Computed values

Within CHGNet 0.3.0 (machine-learned potential), Ga5Ru2Sr (Immm, no. 71) (+1.5% shear, axes [010] and [100]) (remark: doubtful: it relaxed to a cell whose proportions differ from the given one's by over 8%) is found to have an energy relative to the unstrained cell of 0.086 meV/atom and a shear stress of 0.120 GPa.

Within MACE-MPA-0 (machine-learned potential), CoFe3Si4 (R3, no. 146) (+3.6% biaxial strain parallel to (0001)) is found to have an energy relative to the unstrained cell of 32.08 meV/atom and a mean in-plane stress, positive in tension of 12.35 GPa.

Within rev-vdW-DF2, MoTiW2S8 (P3m1, no. 156) (-0.8% biaxial strain parallel to (0001)) is found to have an energy relative to the unstrained cell of 1.941 meV/atom and a mean in-plane stress, positive in tension of -2.169 GPa.

Within SevenNet-l3i5 (machine-learned potential), Ga2Ru8TaZr5 (P2/m, no. 10) (+0.8% biaxial strain parallel to (100)) is found to have an energy relative to the unstrained cell of 1.103 meV/atom and a mean in-plane stress, positive in tension of 1.464 GPa.